VCr3Se5S (P1) / r2SCAN / mass per unit volume: 5.281 g cm⁻³ / mean nearest-neighbour distance: 2.474 Å / lattice constant a: 6.288 Å / lattice constant b: 6.314 Å / c-axis lattice parameter: 6.764 Å / average bond length from Se to its 4 closest atoms: 2.543 Å
Cs3CuF6 (P-1), external pressure of 4 GPa / r2SCAN+D3(BJ)-ATM / volume: 18.6 Å^3/atom
Ti2ZrC (P63/mmc) / HSE06 / lowest zone-center optical phonon frequency (negative if imaginary): 41.96 cm^-1
CrGe2 (P6222) / CHGNet 0.3.0 (machine-learned potential) / lowest zone-center optical phonon frequency (negative if imaginary): 37.06 cm^-1
PbGe5 (P3m1) / PET-OMat-S (machine-learned potential) / enthalpy of formation: 0.13 eV/atom
Ba2CN2Br2 (C2/m), (001) biaxial strain, ε = -1.5% / HSE06 / calculated E_g: 5.05 eV
MgLa2ZrO6 (C2/m) / r2SCAN / lowest zone-center optical phonon frequency (negative if imaginary): 81.33 cm^-1 / one-third of the trace of the high-frequency dielectric tensor: 4.433 / direction-averaged n(0): 2.106
NaLiNb2O4 (P-6m2), 2/2 superlattice / PBEsol / static k value: 12.6
LaZrCu2Sb2 (P-3m1), cell parameters taken from LaZrPd2Sb2 / r2SCAN / D(E) averaged from about 0.2 eV below to about 0.2 eV above E_F: 0.482 states/eV per atom / directionally averaged bare plasma frequency: 3.387 eV / Drude ħω_p (ab-plane component): 3.082 eV / Drude plasma frequency for light polarized along c: 3.925 eV / ⟨ρλ⟩ (orientational average): 20.62 10⁻¹⁶ Ω m² / ρ_0λ within the basal plane: 26.92 10⁻¹⁶ Ω m²
Ga3PAsSb (Cm) / LDA / volume: 23.2 Å^3/atom
Ca2PdZn2 (C2/m) / r2SCAN / volume: 21.8 Å^3/atom
Ca2TiPbO6 (Fm-3m) / HSE06 (remark: doubtful: it includes the strain energy of another functional's geometry) / enthalpy of formation: -2.31 eV/atom